DFT results

[GGA-PBE] K2PdH4 (I4/mmm), neutral V_H (2-fold site), 35-atom cell: electronic density of states near the Fermi level (within about 0.4 eV) = 0.191 states/eV per atom